Simulation summary

Within r2SCAN, RhPt2Ga2 in P-3m1 is found to have a lattice parameter a of 4.138 angstrom, a unit-cell edge length c of 5.200 angstrom, a D_calc of 13.62 g/cm3, a mean NN distance of 2.521 angstrom and a shortest interatomic distance d_min of 2.507 angstrom. Within PBEsol, a neutral iridium-on-aluminum antisite in Al4CaIrSi2 in P4/mmm, tetragonal (supercell of 32 atoms) is found to have a density of states within about 0.4 eV of the Fermi energy of 0.274 states/eV per atom. The (10-10) facet of BaS3Y2 in P-3m1, trigonal (slab thickness = 13.8 Å) was studied in PBEsol, where its density of states within about 0.2 eV of the Fermi energy equals 0.475 states/eV per atom. A neutral aluminum-on-rhodium antisite in Al3Hf2Rh in R-3m, rhombohedral (supercell size: 24 atoms, reference: pure elements) was studied in LDA (remark: doubtful: it includes the strain energy of another functional's geometry), where its energy of formation equals 1.23 eV. Substitutional chromium on the iron site (next to 2 Co, 4 Fe, 2 Ni and 4 Pt) in Co3Fe6Ni3Pt4 in Cmmm, orthorhombic (site fraction 1/12) was studied in PBEsol (remark: doubtful), where its substitutional energy equals -0.11 eV. Substitutional zinc on the silicon site in epsilon-FeSi-type NiSi (site fraction 1/16) was studied in HSE06 (remark: doubtful: the average over energy may be far from the value at the Fermi level itself, and can even change the other way), where its density of states within about 0.4 eV of the Fermi energy equals 0.219 states/eV per atom. Within r2SCAN, Mg substituting for Ag (site 1 of 2) in Pt3Ag4 in R3 (1 in 16) is found to have a density of states within about 0.4 eV of the Fermi energy of 0.538 states/eV per atom. Within HSE06@PBE, the (001) surface of In2O3 in C2/m (19.8 Å film) is found to have an ionisation energy of 7.79 eV. Experimentally, In2O3 (Ia-3) has an ionisation energy of 8.15 eV. Within PBEsol, C2La2O in C2/c, monoclinic (remark: without LO-TO splitting) is found to have an ω_max(Γ) of 1506 1/cm. Ag2AsSbSe2 in Pmn21, orthorhombic was studied in PET-OMAD-S (machine-learned potential), where its atomic volume equals 26.7 Å³/atom. Within r2SCAN, Co2NbRu4Ta in Pmm2, orthorhombic is found to have a lattice parameter a of 3.791 angstrom, a b-axis lattice constant of 3.815 angstrom and a unit-cell edge length c of 7.540 angstrom. Within WC, the (11-20) surface of CaLaPd4Ga2 in P-6m2 (10.9 Å film) is found to have a calculated Eg of 0.00 eV. A neutral gold-site vacancy (2-fold site) in AuOScSe in P21, monoclinic (supercell of 32 atoms) was studied in PBEsol (remark: doubtful), where its total magnetic moment per cell equals 0.326 μB and its largest on-site spin moment equals 0.071 μB. Within GAM, CoFeNi6 in Fm-3m, cubic is found to have a net magnetization of 1.14 Bohr magnetons per atom. Within PBEsol, the (11-20) surface of Sc2TeS in R3m (3.8 Å film) is found to have an E_surf of 0.92 J m-2. Within DSH, a neutral hafnium-site vacancy in Br2HfI2 in P2/c, monoclinic (supercell of 30 atoms) is found to have a calculated widest band gap in the vicinity of the Fermi level of 2.636 eV and a calculated energy of the lowest unoccupied state relative to the highest occupied state of 2.636 eV. Within vdW-DF3-opt1, a neutral germanium-site vacancy (next to 1 C) in CGe3Si in C2/m, monoclinic (supercell of 30 atoms) is found to have a density of states within about 0.4 eV of the Fermi energy of 0.217 states/eV per atom. Within HSE06, the (11-20) facet of CuMgP2Y in P3m1, trigonal (slab thickness = 4.0 Å) is found to have an ionisation energy of 4.62 eV. AmI2 in P21/c, monoclinic was studied in r2SCAN, where its largest on-site spin moment equals 6.754 μB. Within LDA, HfTiMo2N2 in Imma (remark: doubtful: it includes the strain energy of another functional's geometry) is found to have an energy of mixing ΔE_mix (reference states: HfMoN and TiMoN, both in space group P4/nmm) of 17.68 meV/atom. A neutral hafnium-on-scandium antisite in HfN4ScZr2 in P2/m, monoclinic (supercell of 32 atoms) was studied in HSE06, where its density of states within about 0.4 eV of the Fermi energy equals 0.242 states/eV per atom. The (010) facet of Bi2InSbTe6 in Imm2, orthorhombic (slab thickness = 6.3 Å) was studied in r2SCAN, where its vacuum work function equals 4.14 eV. Substitutional indium on the cadmium site in As3Cd2CsMg2 in Pmmm, orthorhombic (site fraction 1/8) was studied in optB88-vdW (remark: doubtful: it includes the strain energy of another functional's geometry), where its substitutional energy equals 0.58 eV. Within HISS, BeTe9Zn8 in Cm, monoclinic (two dopants in close proximity) is found to have a calculated widest band gap in the vicinity of the Fermi level of 2.780 eV and a calculated energy of the lowest unoccupied state relative to the highest occupied state of 2.780 eV. Substitutional rhenium on the tin site in Cu2Se4SnZn in I-42m, tetragonal (site fraction 1/5) was studied in optB88-vdW (remark: doubtful: the moment doesn't fit the electron count, so bands are partly filled on this k-mesh), where its total magnetic moment per cell equals 1.11 μB and its largest on-site spin moment equals 0.652 μB. Within PBEsol, the (100) facet of AlLa2Ru2 in Immm, orthorhombic (slab thickness = 6.0 Å) is found to have a vacuum work function of 3.22 eV. Rb2PdO2 in Immm was studied in LDA (remark: doubtful: it includes the strain energy of another functional's geometry), where its E_form equals -1.27 eV per atom. Within PBEsol, the (010) facet of Ba2Se3 in P-1, triclinic (slab thickness = 4.9 Å) is found to have an E_surf of 0.50 J m-2. The (010) facet of AsNbP2Ta2 in Amm2, orthorhombic (slab thickness = 10.0 Å) was studied in vdW-DF (remark: doubtful: it includes the strain energy of another functional's geometry), where its E_surf equals 2.43 J m-2. Within r2SCAN, the (001) surface of Sr4IrPd in C2/c (6.4 Å film) is found to have a mean NN distance of 2.832 angstrom, a distance between the top and bottom atomic planes of the slab of 6.258 angstrom and a shortest interatomic distance d_min of 2.497 angstrom. Cu5NiPt4 in C2/m, monoclinic was studied in PBEsol, where its softest optical mode frequency at q = 0 (negative if unstable) equals 67.36 1/cm. Hf2Pd9Pt3Sc2 in I4/mmm, tetragonal was studied in MACE-MPA-0 (machine-learned potential), where its atomic volume equals 16.3 Å³/atom.